{"formula": "Si2N2O", "sg": "Cmc21", "case": "vacancy of N next to interstitial H, charge -2", "xc": "DFT (r2SCAN)", "Bader atomic charge at a single Si site (distance to defect centre: 1.1 Å) [e]": 2.65, "Bader atomic charge at a single Si site (distance to defect centre: 1.8 Å) [e]": 1.81, "Bader atomic charge at a single Si site (distance to defect centre: 2.1 Å) [e]": 1.80, "Bader atomic charge at a single O site (distance to defect centre: 2.4 Å) [e]": -1.62, "Bader atomic charge at a single N site (distance to defect centre: 2.5 Å) [e]": -2.27, "Bader atomic charge at a single N site (distance to defect centre: 2.6 Å) [e]": -2.28}
{"formula": "TiI₄* → TiI₃* + I* on Si-terminated C54-TiSi₂(111) (8.8 preadsorbed Si/nm²)", "case": "slab area 1.36 × 10⁻¹⁴ cm² per cell", "xc": "optB88-vdW//rev-vdW-DF2", "remark": "the same calculation in rev-vdW-DF2 missed its lab check on clean surfaces' barriers; the clean surface's value is doubtful", "difference in gas-referenced transition-state energy between the covered and clean surfaces (covered − clean) [eV]": 0.60}